Computed values

rSCAN gives WMo2GeSi5 (No. 8) (remark: doubtful: it includes the strain energy of another functional's geometry) a mixing enthalpy with respect to Cm W3GeSi5 and Cm Mo3GeSi5 of -4.060 meV/atom.